First-principles data

* Hg4SSe2Te (space group C2): PBEsol energy relative to the P-4m2 order -0.995 meV/atom
* Ti2RhNiAg2Al2 (space group P4mm): PET-OMat-S (machine-learned potential) energy relative to the P-4m2 order 62.17 meV/atom
* BAlPSb (space group Fmm2): HSE06 (remark: doubtful: it includes the strain energy of another functional's geometry) energy relative to the P-4m2 order -18.92 meV/atom
* Ni₂VSi₃ (space group Ibam): LDA (remark: doubtful: it includes the strain energy of another functional's geometry) energy relative to the P-4m2 order 80.65 meV/atom